Computed values

crystal  symmetry  system  functional  remark  result  expt.
PtPdTeSe3  Pc  -  DFT (LDA)  -  density of states within about 0.4 eV of the Fermi level 0.290 states/eV per atom  -
Pt3Se4Te2  P-3m1  ordering with P-3m1 symmetry, 67% of pairs unlike  DFT (PBE)  doubtful: it includes the strain energy of another functional's geometry  energy relative to the P3m1 order 2.245 meV/atom  -
CoNiGe2  P21  on the lattice of CoPdGe2  DFT (LDA)  -  calculated band gap 0.00 eV  -
CdHgSe2  R3m  (0001)-plane biaxial strain: -3%  LAK  -  calculated band gap 0.28 eV  -
HfTiV2O8  Imm2  (001)-plane biaxial strain: +1.6%  DFT (LDA)  -  longest distance from V to its first shell of neighbours 2.001 Å; strain normal to the (001) plane -1.130 %  -
InAlN2  P3m1  ordering with P3m1 symmetry, 12% of pairs unlike  PET-OMat-S (machine-learned potential)  -  energy of formation -0.59 eV per atom  -
NbZr2Mo3N6  P3m1  -  DFT (PBE)  -  density of states within about 0.4 eV of the Fermi level 0.587 states/eV per atom; spin polarisation near the Fermi level 0.81 %  -
TaNb3N4  P-6m2  +1% biaxial strain in the (10-10) plane  DFT (LDA)  -  volume 10.5 Å³ per atom  -
ZrWN2  P-6  (10-10)-plane biaxial strain: -1%  MACE-MPA-0 (machine-learned potential)  -  volume 11.7 Å³ per atom  -
SrCaTi2O6  I4mm  -  SevenNet-0 (machine-learned potential)  -  volume 12.3 Å³ per atom  -
Mn6SnGeC2  P4/mmm  -  DFT (r2SCAN)  -  largest spin moment on one atom 2.862 μB  -
TiVSiGe  Pm  (010)-plane biaxial strain: +1.6%  DFT (PBEsol)  -  longest distance from Ge to its first shell of neighbours 3.037 Å; strain normal to the (010) plane -1.645 %  -
NbPt3SSe7  P3m1  -  rev-vdW-DF2  -  volume 21.1 Å³ per atom  -
Li4GeCO6  C2  at 12 GPa  DFT (r2SCAN)  doubtful  lattice constant a 9.194 Å  -
rhombohedral KNbO3  R3m  -  DFT (PBEsol)  -  lowest optical phonon at the zone centre (negative if imaginary) 179.3 cm⁻¹; mean electronic relative permittivity 5.548; long-wavelength refractive index (mean over directions) 2.355; birefringence (extraordinary less ordinary index) -0.088  KNbO3 (Amm2): electronic permittivity 4.69, refractive index 2.33 (at 633 nm); KNbO3 (orthorhombic, Amm2): size of the birefringence 0.1789 (single crystal, at 532 nm)
Na2H6SeSO10  P1  -  DFT (PBEsol)  -  energy of formation -1.29 eV per atom  -
LaCuOS  P4/nmm  -  DFT (LDA)  -  mean electronic relative permittivity 7.694; long-wavelength refractive index (mean over directions) 2.774  -
Fe2Co3Pd3  P-4m2  -  DFT (PBEsol)  -  calculated band gap 0.00 eV  -
Pb2ZrRuO6  P4/mmm  -  DFT (PBEsol)  -  volume 13.2 Å³ per atom  -
AlVRe2  F-43m  +3% uniaxial deformation along [001]  DFT (PBE)  doubtful: it includes the strain energy of another functional's geometry  energy relative to the unstrained cell 1.343 meV/atom  -
NbW3S8  Cmcm  -  PBE+D3(BJ)  doubtful  density of states within about 0.4 eV of the Fermi level 0.252 states/eV per atom  -
ZnSnN2  P-6m2  -  PBE+D3(BJ)  -  volume 14.9 Å³ per atom  -
VNb3P4  Pmm2  -  DFT (PBEsol)  doubtful  density of states within about 0.2 eV of the Fermi level 0.289 states/eV per atom  -
Sb2SSeI2  Pmn21  +2.4% uniaxial strain along [010]  PBE+D4  -  mean electron mass 0.31 electron masses  -